## GeNi4Si3 (Pm)
DFT (PBEsol) results
DOS within ~0.2 eV of E_F: 0.274 states/eV per atom

## CrFeCo4Ge2 (R-3m)
DFT (PBE) results
remark: doubtful: the average over energy may be far from the value at the Fermi level itself, and can even change the other way
DOS within ~0.2 eV of E_F: 0.420 states/eV per atom
degree of spin polarisation around E_F: 49.53 %